Computed values

At the GGA-PBEsol level, Ni3Co4Ag in P3m1, #156 (remark: without LO-TO splitting) shows a highest optical phonon frequency at Γ of 299 cm^-1.
At the r2SCAN-L level, Pt3S3TeSe2 in Cm, #8 shows a DOS near E_F (about ±0.2 eV) of 0.149 states/eV per atom.
According to PET-OMat-S (machine-learned potential), CeFeSi in P4/nmm (+0.75% biaxial strain in the (001) plane) has an average volume per atom of 18.2 Å3/atom.
At the HSE12s level, Zn3Hg3SSe5 in P3m1, #156 (+3.6% (0001) biaxial strain, out-of-plane dimension fixed) shows a computed minimum direct band gap of 0.646 eV.
At the r²SCAN level, RhKF6 in R-3, #148 shows a largest on-site spin moment of 1.257 μ_B.
At the HSE level, In2Ba3O6 in I4/mmm, #139 ((001) plane strained biaxially by -0.8%) (remark: doubtful) shows a reflectance at 589 nm of 11.63 %.
According to mBEEF, IrAg7 in Fm-3m (on the lattice of IrPd7) has a DOS near E_F (about ±0.2 eV) of 0.376 states/eV per atom.
At the optB88-vdW level, AgPd2Mg in F-43m, #216 shows a frequency of the lowest Γ-point optical mode (negative values denote imaginary frequencies) of 115.7 cm^-1.
At the r²SCAN level, Mg2B3 in C2/m, #12 (using the Mg2C3 cell parameters) (remark: doubtful: a control may not isolate what it is meant to, or may not be quite as described) shows a DOS near E_F (about ±0.2 eV) of 0.204 states/eV per atom.
According to SCAN, BaPd2Sb2 in I4/mmm (+2.4% uniaxial strain along [100]) has a DOS near E_F (about ±0.2 eV) of 0.407 states/eV per atom.
According to SevenNet-0 (machine-learned potential), WHfO4 in I41md, #109 has an average volume per atom of 12.7 Å3/atom.
According to GGA-PBEsol, tetragonal yttrium dicarbide in I4/mmm, #139 (ε = +2% along [110], all other strain components zero) has a DOS near E_F (about ±0.2 eV) of 0.250 states/eV per atom, a mean Fermi velocity ⟨v_F⟩ of 9.415 10⁵ m/s, a strain energy of 2.774 meV per atom and a uniaxial stress (tension positive) of 4.278 GPa.